Simulation summary

Within r2SCAN+rVV10 with HSE06 band edges, YPO4 (100) covered by Ag (100), lattice match 2 (remark: this method failed a lab check: a barrier's change between two metals on one substrate) is found to have an electron injection barrier of 3.28 eV and a hole injection barrier of 4.59 eV.

Within r2SCAN+rVV10 with HSE06 band edges, InGaSb2 (001) [zincblende (100)] covered by Y2BiO2 (001) (remark: this method failed a lab check: a barrier's change between two metals on one substrate) is found to have an electron injection barrier of -0.196 eV and a hole injection barrier of 0.309 eV.

Nb(110) on LaAlO3(11−20) (rhombohedral perovskite structure) was studied in r2SCAN+rVV10 with HSE06 band edges, where its electron injection barrier equals 1.19 eV.

RbLaS2 (10-14) covered by PtSi (011) was studied in r2SCAN+rVV10 with HSE06 band edges (remark: this method failed a lab check: a barrier's change between two metals on one substrate), where its electron injection barrier equals 0.703 eV and its hole injection barrier equals 2.72 eV.